DFT results

CCSD(T)//ωB97X-D3(BJ) run on reaction BeBr2(g) → BeBr(g) + Br(g) (remark: not checked against measurements) finished: bond dissociation energy at 0 K = 4.83 eV
HSE06-D3(BJ)//r2SCAN+rVV10 run on otherwise H-covered Si(001) with a (2×1) reconstruction, reaction SiH2CH3* + H* → SiH2* + CH4(g) (elimination from an adsorbed fragment; the group's CH3 leaves with the other site's H) at neighbouring atoms of two dimers in one row (Ge-SiH2CH3 and Ge-H), 2.36 nm² slab cell (remark: not checked against measurements) finished: best-site reaction energy, products separated = 0.84 eV
RPBE run on oxygen vacancy (V_O) close to the interface between amorphous SiO2 and amorphous InGaZnO4, 6.3 Å into the amorphous InGaZnO4 from interface 2, total charge 0, reaction: the O vacancy + H2 → 2 H on its cations (remark: one path at one site in one model; not checked against measurements) finished: E_TS relative to neutral site + H2(g) = 1.67 eV
LDA run on polar Pca2₁ phase of Hf0.5Zr0.5O2 with 18.8 cat.% Ti, unstressed, a single quasi-random Hf13Zr13Ti6O64 supercell, uniform P reversal in which polar and spacer layers trade places (remark: the same calculation in r2SCAN+rVV10 missed its lab check; real films switch at far lower fields) finished: E_c (intrinsic, max. path slope, forward) = 11.7 MV/cm, theoretical intrinsic coercivity from the steepest slope of the polarization-reversal path, backward = 14.9 MV/cm
a collision-limit estimate on PBE0-D3(BJ) run on gas-phase reaction SnH3(OH) → SnH2(OH) + H (remark: not checked against measurements) finished: upper-bound log10 k(p→∞) at 200 °C, with k in s⁻¹ = -16.1, upper-bound log10 k(p→∞) at 300 °C, with k in s⁻¹ = -10.4, upper-bound log10 k(p→∞) at 400 °C, with k in s⁻¹ = -6.3
HSE06 on r2SCAN geometries run on amorphous In-Ga-Zn oxide (In:Ga:Zn = 2:2:1), O atom (bonded to 3 In and 1 Ga; 3.37 Å from the defect) at interstitial H (charge -1; as H on metal; nearest metals Zn at 1.9 Å, In at 1.9 Å, In at 2.1 Å, In at 3.2 Å and In at 3.3 Å) (remark: such values missed their lab check; a learned potential made the glass; usually not the lowest form at this charge) finished: NQCC C_Q for ¹⁷O = 2.40 MHz
transition-state theory on rev-vdW-DF2//r2SCAN+rVV10 run on α-quartz SiO2(0001) with 9.7 geminal silanols per nm², reaction O-H* + HfCl4 → O-HfCl3* + HCl (first ligand exchange), 1.44 nm² slab cell (remark: r2SCAN+rVV10 missed its lab check on barriers; a higher saddle may lie on the way; the products lie above the transition state) finished: log10 r (r in s⁻¹ per free site), from the gas phase at 1 Torr and 100 °C = 3.6, log10 r (r in s⁻¹ per free site), from the gas phase at 1 Torr and 200 °C = 2.9, log10 r (r in s⁻¹ per free site), from the gas phase at 1 Torr and 300 °C = 2.4, log10 r (r in s⁻¹ per free site), from the gas phase at 1 Torr and 400 °C = 2.1, log10(k/s⁻¹) from the adsorbed state at 100 °C = 5.8, log10(k/s⁻¹) from the adsorbed state at 200 °C = 7.2
ωB97M-V//PBE0-D3(BJ) run on gaseous [FeCl2]2 (remark: spin-contaminated; a ground state's spin is unsure) finished: energy of the nonet relative to the singlet = 6 kJ/mol
DD-RSH-CAM run on rutile MgF2 (P42/mnm), S on F's site (remark: the host's gap may be too wide; this method missed its lab check) finished: transition level ε(1+/3+) measured from the VBM = 6.00 eV, transition level ε(1+/3+) measured down from the CBM = 8.20 eV, transition level ε(0/1+) measured from the VBM = 6.28 eV, transition level ε(0/1+) measured down from the CBM = 7.93 eV, transition level ε(1-/0) measured from the VBM = 9.09 eV, transition level ε(1-/0) measured down from the CBM = 5.12 eV
LAK on r2SCAN geometries run on amorphous In-Ga-Zn oxide (In:Ga:Zn = 1:4:1), In atom (bonded to 5 O; to 6 O without the defect; 2.51 Å from the defect) at an O vacancy (charge +2; the missing O was bonded to 1 In and 2 Ga; nearest metals Ga at 2.4 Å, In at 2.5 Å, Ga at 2.9 Å, Ga at 2.9 Å and Ga at 3.3 Å) (remark: such values missed their lab check, which had only other elements; a learned potential made the glass) finished: C_Q(¹¹⁵In) = 214 MHz
r2SCAN-D4//ωB97X-D3(BJ) run on gas-phase dissociative ionization e⁻ + BMe2(OtBu) → BMe2 + OtBu⁺ (rearranged) + 2 e⁻ (remark: not checked against measurements) finished: 0 K thermochemical limit for the reaction = 11.35 eV
RPBE//rev-vdW-DF2 run on transfer of N(CH3)2 from adsorbed Al(N(CH3)2)Br to the Al-terminated γ-TiAl(110) surface to leave adsorbed AlBr (remark: this method puts whole depositions too far uphill) finished: reaction energy E_rxn, non-interacting separate adsorbates = 0.41 eV
LDA run on polar orthorhombic (Pca21) Hf0.5Zr0.5O2 with Ce on 6.25% of the cation sites, (111) film at +1% biaxial strain, one quasi-random Hf15Zr15Ce2O64 cell, uniform polarization reversal through the tetragonal structure (remark: not checked against measurements) finished: ΔE_sw (switching barrier) = 39.6 meV per formula unit, energy difference between the reversed and initial states at fixed dopant positions = -0.7 meV per formula unit, P_s along c (ΔP/2) = 51.5 μC/cm2
ωB97M-V//ωB97X-D3(BJ) run on the gas-phase dissociative electron attachment e⁻ + SeOBr2 → SeBr2 + O⁻ (remark: not checked against measurements) finished: 0 K thermochemical limit for the reaction = 1.91 eV
r2SCAN+rVV10 with HSE06 band edges run on 2H-tungsten disulfide (P63/mmc), Sn incorporated on the S sublattice, best-case growth conditions for incorporation, μ_Sn = 0 eV and μ_S = -1.37 eV with the elemental standard states as zero (remark: not converged with the cell's size; not checked against measurements) finished: formation energy at the VBM for charge state +1 = 2.31 eV, formation energy at the VBM for charge state 0 = 2.38 eV, formation energy at the VBM for charge state -1 = 3.05 eV, formation energy at the VBM for charge state -2 = 4.18 eV, formation energy with the Fermi level at midgap = 2.26 eV
CCSD(T)//ωB97X-D3(BJ) run on gas-phase dissociation P(OMe) → P + OCH3 (remark: not checked against measurements) finished: bond dissociation energy at 0 K = 3.20 eV
r2SCAN+rVV10 run on free-standing (100) slab of tetragonal (P42/nmc) ZrO2 with 8 cation layers, indices referred to a 3.6 × 3.6 × 5.2 Å cell, 1 O adsorbed as peroxide per 37 Å² surface cell on each side (remark: not checked against measurements; it may have no barrier to the lower form; only metastable) finished: surface energy (mean of both faces, relative to the crystal and free O2 at 0 K) = 1.83 J m⁻², excess energy over the bulk monoclinic (P21/c) polymorph and free O2 molecules at 0 K = 595.8 meV per cation, energy relative to the most stable structure found for this film = 65 meV per cation, abs. face-to-face vacuum-level offset = 0.00 eV
r2SCAN+rVV10 on rescaled rev-vdW-DF2 geometries run on outward diffusion of B at the Si-terminated TaSi2(10-12) surface, 1.0 B atoms/nm², from its most stable site up to 2.15 Å deep to that on the surface (remark: not checked against measurements) finished: overall activation energy (no ZPE) = 1.03 eV
r²SCAN run on RuAl (ruthenium aluminide) (Pm-3m), shear plane (110), shear direction [1-10], remaining stresses zero (remark: this method missed its lab check) finished: ideal shear strength (first maximum of the true stress) = 20.1 GPa, theoretical strength as a fraction of the shear modulus (τ_th/μ) = 0.218
transition-state theory on r2SCAN on r2SCAN+rVV10 geometries run on OSG network (SiCOH) of composition Si30C10O55H30 with a third as many CH3 groups as silicon atoms, one CO molecule (remark: not checked against measurements; the glass is a bond-switching model; uncertain by an order of magnitude or more; a real film may be far more permeable; in some cells the gas only turns or shifts at the saddle, or the top is approximate, as no saddle converged, or a lower path may be missing) finished: base-10 logarithm of the dilute-gas permeability P in mol/(m s Pa) at 25 °C, median across 5 cells = -26.0, base-10 logarithm of the dilute-gas permeability P in mol/(m s Pa) at 200 °C, median across 5 cells = -21.8, base-10 logarithm of the dilute-gas permeability P in mol/(m s Pa) at 400 °C, median across 5 cells = -19.7
ωB97X-D3(BJ) run on gaseous PbCl, name: lead monochloride finished: net Hirshfeld charge on the Pb atom = 0.31 e, net Hirshfeld charge on the Cl atom = -0.31 e, Hirshfeld atomic spin population of lead = 0.94, Hirshfeld atomic spin population of chlorine = 0.06
PBE0-D3(BJ)//ωB97X-D3(BJ) run on reaction SiHFCl(g) → SiHF(g) + Cl(g) (remark: not checked against measurements) finished: bond dissociation energy at 0 K = 3.57 eV
RPBE on rescaled PBEsol geometries run on Co (P63/mmc), free-standing 0.85 nm diameter [0001] nanowire, 22 atoms per repeat (remark: this method missed its lab check on elements' work functions) finished: work function Φ = 4.19 eV
rev-vdW-DF2 with spin-orbit coupling run on 4-layer stack of GaSe in AbbA BccB CaaC AbbA stacking, anion positions in capital letters, lowest atomic plane first (remark: not checked against measurements) finished: VBM relative to the vacuum level above (at 0.11 of the way from Γ to K) = -5.435 eV, fraction of the VBM probability density in layer 1 from the bottom = 13 %, fraction of the VBM probability density in layer 2 from the bottom = 33 %, fraction of the VBM probability density in layer 3 from the bottom = 37 %, fraction of the VBM probability density in layer 4 from the bottom = 17 %, conduction band minimum at Γ relative to the top vacuum level = -4.434 eV